DFT results

metallic rhodium (Fm-3m, No. 225), Br trapped at a vacancy, Br next to 12 Rh
functional: r2SCAN
remark: not checked against measurements; the small cell strains the interstitial, raising its energy
binding energy of interstitial Br to the vacancy (positive if they attract, without zero-point energy): 5.97 eV
binding energy of interstitial Br to the vacancy (positive if they attract, with zero-point energy): 6.01 eV

wolfram (Im-3m, No. 229), Br trapped at a vacancy, Br next to 14 W
functional: r2SCAN
remark: not checked against measurements; the small cell strains the interstitial, raising its energy
binding energy of interstitial Br to the vacancy (positive if they attract, without zero-point energy): 10.06 eV
binding energy of interstitial Br to the vacancy (positive if they attract, with zero-point energy): 10.10 eV

nickel monoaluminide (Pm-3m, No. 221), Br trapped at a vacancy of Al, Br next to 8 Ni and 6 Al
functional: r²SCAN+rVV10 on rescaled r²SCAN geometries
remark: not checked against measurements; the small cell strains the interstitial, raising its energy; the lone vacancy reconstructs, with one Ni atom moved from its own site to a site of Al
binding energy of interstitial Br to the vacancy (positive if they attract, without zero-point energy): 5.67 eV
binding energy of interstitial Br to the vacancy (positive if they attract, with zero-point energy from r2SCAN): 5.70 eV

titanium disilicide (Fddd, No. 70), Br trapped at a vacancy of Si, Br next to 5 Ti and 9 Si
functional: r²SCAN+rVV10 on rescaled r²SCAN geometries
remark: not checked against measurements
binding energy of interstitial Br to the vacancy (positive if they attract, without zero-point energy): 4.91 eV
binding energy of interstitial Br to the vacancy (positive if they attract, with zero-point energy from r2SCAN): 4.91 eV